{"compound": "GaN (P63mc) at a doping level of 1.2×10²¹ cm⁻³ (2.78% substitution of Ga by Ca)", "system": "periodic neutral impurities, r2SCAN lattice of the undoped host, spin-orbit coupling neglected", "method": "LAK on r2SCAN geometries", "remark": "not checked against measurements; its carriers are neither clearly free nor bound", "CBM shift upon doping, with host-core alignment [eV]": 0.078, "spectral weight retained by the conduction band edge [%]": 97, "Ca character of the CBM [%]": 0.2, "minority-spin CBM minus majority-spin CBM [eV]": 0.017}
{"compound": "Tl-doped 3C-SiC (F-43m) with 6.25% of the Si sites substituted (3.0×10²¹ cm⁻³)", "system": "periodic neutral impurities, r2SCAN lattice of the undoped host, spin-orbit coupling neglected", "method": "LAK on r2SCAN geometries", "remark": "not checked against measurements; its carriers are neither clearly free nor bound", "CBM shift upon doping, with host-core alignment [eV]": 0.282, "spectral weight retained by the conduction band edge [%]": 89, "Tl character of the CBM [%]": 6.0, "minority-spin CBM minus majority-spin CBM [eV]": 0.001}
{"compound": "Pb-doped 4H-SiC (P6₃mc, 3.0×10²¹ cm⁻³, 6.25% of Si sites substituted)", "system": "periodically repeated neutral dopants, h site coordinated by 4 C, r2SCAN lattice constants of the pristine host, site symmetry 3m, no SOC", "method": "HSE06 on r2SCAN geometries", "remark": "not checked against measurements; another form is close in energy, and other methods may prefer it", "CBM shift upon doping, with host-core alignment [eV]": 0.165, "spectral weight retained by the conduction band edge [%]": 92, "Pb character of the CBM [%]": 4.7}
{"compound": "4H-SiC (P63mc) with Be on 1.56% of the Si sites (7.6×10²⁰ cm⁻³)", "system": "periodic array of neutral dopants, site beside 4 C (hexagonal), at the undoped r2SCAN lattice, site symmetry 3m, no spin-orbit coupling", "method": "DFT (r2SCAN)", "remark": "not checked against measurements; another form is close in energy, and other methods may prefer it; its carriers are neither clearly free nor bound", "CBM shift upon doping, with host-core alignment [eV]": 0.075, "spectral weight retained by the conduction band edge [%]": 99, "Be character of the CBM [%]": 0.1, "minority-spin CBM minus majority-spin CBM [eV]": 0.007}
{"compound": "Se-doped InGaZnO4 (R3m, 1.56% of O sites, 7.7×10²⁰ cm⁻³)", "system": "Ga and Zn in separate layers, periodic neutral dopants, site beside 1 Ga and 3 Zn, undoped r2SCAN lattice, site symmetry 3m, no SOC", "method": "DFT (r2SCAN)", "remark": "not checked against measurements; another form is close in energy, and other methods may prefer it", "CBM shift upon doping, with host-core alignment [eV]": 0.050, "spectral weight retained by the conduction band edge [%]": 98, "Se character of the CBM [%]": 0.7}
{"compound": "hexagonal 2H-MoTe2 (P63/mmc) with Mo sites 4.17% occupied by Hf (5.4×10²⁰ dopants/cm³)", "system": "bulk, neutral dopants in a periodic supercell, pristine r2SCAN+rVV10 lattice constants, C2v site symmetry, SOC neglected", "method": "r2SCAN on r2SCAN+rVV10 geometries", "remark": "not checked against measurements; another form is close in energy, and other methods may prefer it; its carriers are neither clearly free nor bound", "CBM shift upon doping, with host-core alignment [eV]": 0.030, "spectral weight retained by the conduction band edge [%]": 92, "Hf character of the CBM [%]": 0.6, "minority-spin CBM minus majority-spin CBM [eV]": 0.062}
{"compound": "SiGe (F-43m) at 6.25% Mn occupancy of the Si site (1.5×10²¹ Mn atoms per cm³)", "system": "ordered alloy, neutral dopants in a periodic supercell, undoped r2SCAN lattice parameters, without SOC", "method": "HSE06 on r2SCAN geometries", "remark": "not checked against measurements; its carriers are neither clearly free nor bound", "CBM shift upon doping, with host-core alignment [eV]": 0.108, "spectral weight retained by the conduction band edge [%]": 89, "Mn character of the CBM [%]": 7.8}
{"compound": "Zn-doped 3C-SiC (F-43m) with 6.25% of the Si sites substituted (3.0×10²¹ cm⁻³)", "system": "periodic neutral impurities, r2SCAN lattice of the undoped host, spin-orbit coupling neglected", "method": "DFT (r2SCAN)", "remark": "not checked against measurements; its carriers are neither clearly free nor bound", "CBM shift upon doping, with host-core alignment [eV]": 0.310, "spectral weight retained by the conduction band edge [%]": 92, "Zn character of the CBM [%]": 5.0, "minority-spin CBM minus majority-spin CBM [eV]": 0.036}
{"compound": "Te-site-doped CdTe (F-43m) with 2.3×10²⁰ Sb atoms per cm³ (1.56% of that sublattice)", "system": "without spin-orbit coupling, r2SCAN+rVV10 cell size and shape kept as before doping, periodically spaced neutral dopants", "method": "TASK on r2SCAN geometries", "remark": "not checked against measurements; its carriers are neither clearly free nor bound", "CBM shift upon doping, with host-core alignment [eV]": 0.027, "spectral weight retained by the conduction band edge [%]": 100, "Sb character of the CBM [%]": 0.6}